Calculated properties

Ga vacancy near the SiO$_2$/GaN(1$\bar{1}$00) interface, interface 2, 3.4 Å into GaN, 4×N coordination | HSE06 (remark: one site in one model) | net spin moment (charge state -2): 1 μB | shortest distance across the vacancy, N-N (charge state -2): 3.40 Å | largest Hirshfeld spin of one atom, on N (charge state -2): 0.78 μB
added Mo atom in a-HfAl$_2$O$_5$, net charge +4, mean of per-cell minimum-energy sites | r2SCAN (remark: a learned potential made the glass) | net spin moment: 1 μB
O interstitial near the amorphous HfO$_2$/amorphous In$_3$GaZn$_2$O$_8$ interface, 1.0 Å from interface 1 inside amorphous HfO$_2$, coordinated by 2 Hf + 1 O + 1 Zn in the +2 charge state and by 1 Hf + 1 In + 1 Zn in the -2 state | HSE06 (remark: one site in one model) | net spin moment (charge state -1): 1 μB | length of the O atom's shortest bond, to Zn (charge state -1): 2.063 Å | intrinsic atomic orbital (IAO) charge of the O atom (charge state -1): -0.70 e | largest Hirshfeld spin of one atom, on O (charge state -1): 0.60 μB
C interstitial near the amorphous Al$_2$O$_3$/amorphous InGa$_3$Zn$_2$O$_8$ interface, 0.8 Å into the amorphous InGa3Zn2O8 from interface 2, bonded to 1 Ga + 2 O at charge +2, bonded to 1 Ga + 1 In + 1 O at charge 0 | HSE06 (remark: one site in one model) | net spin moment (charge state 0): 0.00 μB | length of the C atom's shortest bond, to O (charge state 0): 1.252 Å | intrinsic atomic orbital (IAO) charge of the C atom (charge state 0): -0.12 e
As vacancy near the interface of pseudomorphic In$_{0.5}$Ga$_{0.5}$As on InP(001), 3.7 Å from interface 1 on the In$_{0.5}$Ga$_{0.5}$As side, at a site with 2 Ga and 2 In nearest neighbours | HSE06 (remark: one site in one model; the defect moves or rebonds away from this site) | net spin moment (charge state -3): 0.00 μB | shortest distance across the vacancy, Ga-In (charge state -3): 2.66 Å
a Si vacancy with 4 N in place of 4 C beside it near the interface of nitrided SiO2 on the polar faces of 4H-SiC, 3.2 Å into the 4H-SiC from interface 1, the Si face, (0001), of 4H-SiC against nitrided SiO2 | HSE06 (remark: one site in one model) | net spin moment (charge state +2): 0.00 μB
one Cl atom on free-standing monolayer 1H-MoS2 with two S vacancies, one in each face and as close as they can be, where it lands | rev-vdW-DF2 on r²SCAN+rVV10 geometries | net spin moment: 1 μB
As_Ga near the Al$_2$O$_3$/cation-terminated In$_{0.5}$Ga$_{0.5}$As(001) interface, 9.3 Å into the In0.5Ga0.5As from interface 2, the lower cation-terminated (001) face of In0.5Ga0.5As against Al2O3, at a site bonded to 4 As | HSE06 (remark: one site in one model) | net spin moment (charge state +1): 1 μB | length of the As atom's shortest bond, to As (charge state +1): 2.540 Å | intrinsic atomic orbital (IAO) charge of the As atom (charge state +1): 0.25 e | largest Hirshfeld spin of one atom, on As (charge state +1): 0.17 μB